According to LDA, Al2B2P3Sb [R3m] has an effective mass of electrons of 0.35 mₑ.
At the AM05 level, intermetallic PdNi2Cd3 [P4/mmm] (remark: doubtful: it relaxed to a cell whose proportions differ from the given one's by over 8%) shows an average volume per atom of 14.9 Å³ per atom.
At the PET-MAD-S 1.6 (machine-learned potential) level, LaCN2F [Cmcm] shows an average volume per atom of 13.4 Å³ per atom.
At the r²SCAN level, intermetallic RuPd5 [P-62m] (remark: without LO-TO splitting) shows an ω_max(Γ) of 220 cm⁻¹.
According to r2SCAN+SOC, LaCo2Ag [P4/mmm] has a DOS near EF (about ±0.2 eV) of 0.652 states/eV per atom, a maximum local spin moment of 1.059 μB and a largest magnitude of the atomic orbital moment μL of 0.062 μB.
At the GGA-PBEsol level, Heusler Co2MnGa [Fm-3m] shows a frequency of the lowest Γ-point optical mode (negative values denote imaginary frequencies) of 233.5 cm⁻¹.
According to PET-MAD-S 1.6 (machine-learned potential), Al3NPAs [Imm2] has a Voigt–Reuss–Hill shear modulus of 59.95 GPa, a Young's modulus E in the Hill approximation of 150.2 GPa, a Poisson's ratio νH in the Hill approximation of 0.253, a Vickers hardness (empirical model) of 9.053 GPa, a polycrystalline P-wave velocity of 7.480 km/s and a S-wave velocity of the polycrystalline material of 4.303 km/s.
According to GGA-PBEsol, ordered In0.2Al0.8As0.8Sb0.2 [Imm2] has an effective mass of electrons of 0.11 mₑ.
At the HSE level, yttrium gold sulfide (YAuS2) [P2/m] shows a computed energy gap of 1.86 eV.
At the GGA-PBEsol level, HfTeH2 [R3m] (remark: without LO-TO splitting) shows an ω_max(Γ) of 1297 cm⁻¹.
At the GGA-PBEsol level, lithium magnesium bromide (Li2MgBr4) [Cmmm] shows an average volume per atom of 22.9 Å³ per atom.
According to GGA-PBEsol, cobalt manganese boride (CoMn3B2) [Fmm2] (on the lattice of PdMn3B2) (remark: doubtful: two programs disagree under PBEsol) has a magnetic moment of 0.59 μB/atom.
According to r²SCAN, Ca3S2BrCl [Cm] (remark: doubtful) has a harmonic mean of the directional hole effective masses of 1.350 mₑ.
According to r²SCAN, intermetallic Fe2PtPd [Cmmm] has a frequency of the lowest Γ-point optical mode (negative values denote imaginary frequencies) of 75.34 cm⁻¹.
At the r2SCAN+rVV10+SOC level, BaMgCu [P4/nmm] (on the lattice of BaMgAu) (remark: doubtful: it relaxed to a cell whose proportions differ from the given one's by over 8%) shows a DOS near EF (about ±0.2 eV) of 0.797 states/eV per atom.
According to mBEEF, scandium lanthanum bismuth oxide (Sc4La3BiO12) [P1] (-1% biaxial strain in the (001) plane) has a computed smallest direct gap of 3.803 eV.